{"formula": "(001) face of silicon (2×1 structure, rest of the surface covered with H)", "case": "band of the umbrella of SiH3 bonded to Si (mixed with the umbrella of SiH3 bonded to Ge; one mode per cell) at the reacting site after the step Si2H6(g) → SiH3* + SiH3* (at the two atoms of one dimer (bare Si and bare Ge)), cell covering 2.4 square nanometres", "xc": "rev-vdW-DF2", "remark": "the product may have lower forms", "harmonic wavenumber [cm-1]": 840}
{"formula": "alpha-quartz SiO₂", "sg": "P3₂21", "case": "pair made of a C dopant on a Si site and Cu at an interstitial site, charge +1, C2 symmetry, local vibrational mode: the 2nd highest of 4, in a phonon gap", "xc": "r2SCAN meta-GGA", "remark": "its lab check passed, but had no case like this; the structure may be metastable in r2SCAN", "harmonic wavenumber [cm-1]": 977, "harmonic wavenumber (¹³C in place of ¹²C at the defect's C) [cm-1]": 962}
{"formula": "baddeleyite-type HfO₂", "case": "pair made of a N dopant on an O site and a N dopant on an O site, charge +3, at a 3-fold site of O, C1 symmetry, local vibrational mode: the only one, mainly a stretch of N-N", "xc": "RPBE at r2SCAN's lattice", "remark": "its lab check passed, but had no case like this", "harmonic wavenumber [cm-1]": 1815}
{"formula": "beta-Si₃N₄", "sg": "P6₃/m", "case": "pair made of a C dopant on a Si site and O at an interstitial site, charge -2, C1 symmetry, local vibrational mode: the 2nd highest of 2 found about its light atoms", "xc": "HSE06 at r2SCAN's lattice", "remark": "further local modes may be missing; may lie within the host's longitudinal optical band", "harmonic wavenumber [cm-1]": 1174}
{"formula": "3C-SiC", "sg": "F-43m", "case": "interstitial H, 3C polytype, charge -1, Td symmetry, local vibrational mode: the only one, 3-fold degenerate", "xc": "r2SCAN meta-GGA", "harmonic wavenumber [cm-1]": 1445, "harmonic wavenumber (from the fewer displacements used to compare functionals) [cm-1]": 1449, "harmonic wavenumber (D in place of the defect's H) [cm-1]": 1068}
{"formula": "Ge", "case": "pair made of a substitutional C atom and H at an interstitial site, at the measured lattice, charge -1, C3v symmetry, local vibrational mode: the highest of 4, mainly a stretch of C-H", "xc": "HSE06 hybrid DFT", "harmonic wavenumber (64-site cell, one k-point) [cm-1]": 2905}
{"formula": "indium gallium zinc oxide InGaZnO₄", "sg": "P2/m", "case": "pair made of a N dopant on an O site and a Si dopant on a Ga site, Ga and Zn ordered in rows, charge +1, C1 symmetry, local vibrational mode: the 3rd highest of 4", "xc": "r2SCAN meta-GGA", "remark": "its lab check passed, but had no case like this", "harmonic wavenumber [cm-1]": 785, "harmonic wavenumber (³⁰Si in place of ²⁸Si at the defect's Si) [cm-1]": 784, "harmonic wavenumber (¹⁵N in place of ¹⁴N at the defect's N) [cm-1]": 779}